Computed values

W at the Σ11 (113)[1-10] symmetric tilt grain boundary in fcc Ir, one solute atom per 0.86 nm² / RPBE (remark: the same calculation in r2SCAN missed its lab check) / impurity segregation energy from substitutional solution in bulk iridium, energetically most favourable site (negative if bound) -0.05 eV
Co at the coincidence interface of Ir(111) with Si-terminated 3C-SiC(111), one solute atom per 0.77 nm², matched at 4:3 surface cells, rotated by 30°, SiC strained by 1.9% and 1.9% / RPBE (remark: not checked against measurements; an idealized interface, with no sites tried inside the SiC) / impurity segregation energy from substitutional solution in bulk iridium, energetically most favourable site (negative if bound) -0.17 eV
fluorine at the coincidence interface joining Ir(111) to bcc Ta(110), lowest-energy interstitial site, 1 solute atom per 0.77 nm², 6:5 surface-cell match, 19.5° rotation, Ta strains of 0.8% and -1.3% / r2SCAN (remark: not checked against measurements; an idealized interface, with no sites tried inside the Ta) / impurity segregation energy with respect to the substitutional position in bulk Ir (negative = attractive) -3.47 eV
Cu at the Ir(111)/TiN(111) coincidence interface with Ti-terminated TiN, one solute per 1.02 nm² of interface, lattice-matched at 16:13 surface cells with a 13.9° twist, mismatch strain of 0.8% and 0.8% taken up by TiN / RPBE (remark: not checked against measurements; an idealized interface, with no sites tried inside the TiN) / impurity segregation energy from substitutional solution in bulk iridium, energetically most favourable site (negative if bound) -0.24 eV
interfacial Si in the Ir(111)/Ta-TaN(0001) coincidence interface (Ta-terminated TaN, WC structure type), Ir-site substitutional solute 1.3 Å off the interface plane, 1 solute per 1.02 nm², 16:13 surface-cell ratio, 13.9° in-plane rotation, TaN under 2.7% and 2.7% strain / r2SCAN (remark: not checked against measurements; an idealized interface, with no sites tried inside the TaN) / impurity segregation energy with respect to the substitutional position in bulk Ir (negative = attractive) -0.16 eV
W at the coincidence interface of Ir(111) with O-terminated α-quartz SiO2(0001), substituting for Ir 0.7 Å from the interface plane, one solute atom per 0.83 nm², matched at 13:4 surface cells, rotated by 13.9°, SiO2 strained by -0.4% and -0.4% / r2SCAN (remark: not checked against measurements; an idealized interface, with no sites tried inside the SiO2; the partner has distorted) / impurity segregation energy with respect to the substitutional position in bulk Ir (negative = attractive) -1.37 eV